Computed values

| formula | case | functional | remark | electronic energy of the septet state with respect to the quintet state [eV] |
|---|---|---|---|---|
| gaseous MoEt⁻ | quintet, anion of: ethylmolybdenum | B2GP-PLYP-D3(BJ)//ωB97X-D3(BJ) | spin-contaminated | 0.37 |
| gaseous WBr⁻ | quintet, anion of: tungsten monobromide | ωB97M-V//ωB97X-D3(BJ) | a ground state's spin is unsure | 0.37 |